First-principles data

When CaCs2Br4 (#139) (spin polarization neglected) is calculated with r2SCAN+rVV10, the formation enthalpy is -2.19 eV per atom.